DFT results

triclinic Bi6 O12 Ru1 (P-1, triclinic)
functional: r²SCAN
atomic volume: 15 Å³ per atom

rhombohedral In2 Li1 O6 Ru1 (R3, rhombohedral)
functional: r²SCAN
maximum local magnetic moment: 1.53 μB
magnetic polarization J: 0.00 T
lowest energy among non-FM spin configurations, referenced to FM: -22 meV per magnetic atom